Computed values

Q: What does r2SCAN give for Nb3Au2 (space group I4/mmm) (r2SCAN structure)?
A: The average Fermi velocity is 4.54 ×10⁵ m/s.

Task: estimate the r2SCAN+SOC result for Nb₂CP MAX phase (crystal structure from r2SCAN).
Answer: average Fermi velocity 6.62 ×10⁵ m/s

Task: estimate the r2SCAN result for Ir3Ge7-type Mo₃Sb₇ (crystal structure from r2SCAN).
Answer: average Fermi velocity 2.53 ×10⁵ m/s

Q: What does HSE06 give for Cu₅Ca (space group P6/mmm) (crystal structure from r2SCAN)?
A: The average Fermi velocity is 10.7 ×10⁵ m/s.

Q: What does HSE06 give for Cu7Cd4As (space group Pnnm) (r2SCAN structure, axes c < a < b)?
A: The average Fermi velocity is 7.37 ×10⁵ m/s.

Q: What does PBEsol give for Ni₅Sb₂ (space group C2/m) (r2SCAN-relaxed structure, b < c < a)?
A: The average Fermi velocity is 3.56 ×10⁵ m/s.

Q: What does r2SCAN+SOC give for LaNiSn2 (space group Cmcm) (r2SCAN structure, axes a < c < b)?
A: The average Fermi velocity is 5.84 ×10⁵ m/s.

Task: estimate the HSE06 result for Ru₅Si₃ (space group Pbam) (r2SCAN-relaxed structure, c < a < b).
Answer: average Fermi velocity 4.25 ×10⁵ m/s

Task: estimate the LAK result for tetragonal Ni₂BaAs₂ (space group I4/mmm) (crystal structure from r2SCAN).
Answer: average Fermi velocity 4.97 ×10⁵ m/s

Task: estimate the LAK result for Li2PtSb (space group F-43m) (r2SCAN structure).
Answer: average Fermi velocity 9.36 ×10⁵ m/s

Task: estimate the LAK result for IrHfGe (space group Pnma) (r2SCAN-relaxed structure, b < a < c).
Answer: average Fermi velocity 3.07 ×10⁵ m/s

Q: What does LAK give for OsLuB₂ (space group Pnma) (r2SCAN-relaxed structure, b < a < c)?
A: The average Fermi velocity is 2.57 ×10⁵ m/s.

Task: estimate the r2SCAN+SOC result for InTi₂C (space group P6₃/mmc) (crystal structure from r2SCAN).
Answer: average Fermi velocity 5.29 ×10⁵ m/s

Q: What does HSE06 give for Sn₇Cu₂Ca₆ (space group C2/m) (r2SCAN-relaxed structure, b < c < a)?
A: The average Fermi velocity is 8.81 ×10⁵ m/s.

Q: What does PBEsol give for C14 Laves phase CaLi₂ (crystal structure from r2SCAN)?
A: The average Fermi velocity is 5.98 ×10⁵ m/s.

Q: What does r2SCAN+SOC give for o-RuScSi (r2SCAN-relaxed structure, b < a < c)?
A: The average Fermi velocity is 2.86 ×10⁵ m/s.